We ran ωB97X-D3(BJ) on gaseous SiCl3(NMe2)⁻ (doublet, anion of: trichloro(dimethylamino)silane) and found that its ZPVE is 2.366 eV.

When gaseous AlMe(hfac) (name: (hexafluoroacetylacetonato)(methyl)aluminium) is calculated with ωB97X-D3(BJ), the ZPVE is 2.817 eV.

When gaseous AsO(OH)2⁻ (singlet, anion of: dihydroxooxoarsenic) is calculated with ωB97X-D3(BJ), the ZPVE is 0.817 eV, the smallest harmonic wavenumber is 202 cm⁻¹ and the highest harmonic vibrational frequency is 3807 cm⁻¹.

When gaseous SiBrI⁻ (doublet, anion of: bromoiodosilylene) is calculated with ωB97X-D3(BJ), the ZPVE is 0.044 eV.

We ran ωB97X-D3(BJ) on gaseous Ir(C5Me5) (name: (pentamethylcyclopentadienyl)iridium) (remark: a ground state's spin is unsure) and found that its ZPVE is 6.041 eV.

We ran ωB97X-D3(BJ) on gaseous Ru(C2Me2)(CO)3 (name: (2-butyne)tricarbonylruthenium) and found that its ZPVE is 3.048 eV.

When gaseous MoHF2⁺ (triplet, cation of: difluorohydridomolybdenum) is calculated with ωB97X-D3(BJ), the ZPVE is 0.286 eV.

We ran ωB97X-D3(BJ) on gaseous InBr3(NCMe) (name: (acetonitrile)tribromoindium) and found that its ZPVE is 1.348 eV.

We ran ωB97X-D3(BJ) on gaseous SnH2⁺ (doublet, in loosely held pieces, cation of: tin dihydride) and found that its ZPVE is 0.324 eV.

We ran ωB97X-D3(BJ) on gaseous CoHF (name: fluorohydridocobalt) and found that its ZPVE is 0.202 eV.

We ran ωB97X-D3(BJ) on gaseous Rh(SiH3)(CO)4⁺ (doublet, cation of: tetracarbonyl(silyl)rhodium) and found that its ZPVE is 1.575 eV.

We ran ωB97X-D3(BJ) on gaseous SiH(NsBu2)⁺ (doublet, cation of: (di-sec-butylamido)hydridosilicon) and found that its ZPVE is 7.117 eV.

We ran ωB97X-D3(BJ) on gaseous Hf(NCO)2⁻ (doublet, anion of: bis(isocyanato)hafnium) and found that its ZPVE is 0.682 eV, its smallest harmonic wavenumber is 8 cm⁻¹ and its highest harmonic vibrational frequency is 2314 cm⁻¹.

When gaseous CH2FCN (name: fluoroacetonitrile) is calculated with ωB97X-D3(BJ), the ZPVE is 1.061 eV, the smallest harmonic wavenumber is 230 cm⁻¹ and the highest harmonic vibrational frequency is 3148 cm⁻¹.

When gaseous AlH3(PH3) (name: trihydrido(phosphine)aluminium) is calculated with ωB97X-D3(BJ), the ZPVE is 1.284 eV, the smallest harmonic wavenumber is 138 cm⁻¹ and the highest harmonic vibrational frequency is 2527 cm⁻¹.

When gaseous Co(OH) (name: hydroxocobalt) is calculated with ωB97X-D3(BJ), the ZPVE is 0.323 eV.

When gaseous GaMe2(OH)⁺ (doublet, cation of: hydroxodimethylgallium) is calculated with ωB97X-D3(BJ), the ZPVE is 2.264 eV.

When gaseous Ge(SiH3)2 (name: bis(silyl)germanium) is calculated with ωB97X-D3(BJ), the ZPVE is 1.348 eV.

When gaseous PH(NMe2) (name: (dimethylamido)hydridophosphorus) is calculated with ωB97X-D3(BJ), the ZPVE is 2.484 eV.

When gaseous Si(NH2)(OMe)3 (name: aminotrimethoxysilane) is calculated with ωB97X-D3(BJ), the ZPVE is 4.234 eV.

We ran ωB97X-D3(BJ) on gaseous Ni(C2Me2)(CO)3⁻ (doublet, in loosely held pieces, anion of: (2-butyne)tricarbonylnickel) and found that its ZPVE is 2.951 eV.

When gaseous W(SiMe3)F5⁻ (doublet, anion of: pentafluoro(trimethylsilyl)tungsten) is calculated with ωB97X-D3(BJ), the ZPVE is 3.319 eV.

When gaseous MoCl4(PMe3)2⁺ (doublet, cation of: tetrachlorobis(trimethylphosphine)molybdenum) is calculated with ωB97X-D3(BJ), the ZPVE is 6.503 eV.

We ran ωB97X-D3(BJ) on gaseous SnMe(NH2)2⁻ (singlet, anion of: diamido(methyl)tin) and found that its ZPVE is 2.283 eV.